First-principles data

* Sn3PbSe2Te2 in Fmm2: optB86b-vdW energy of mixing from Pb2SeTe and Sn2SeTe in the Pmm2 structure 5.625 meV/atom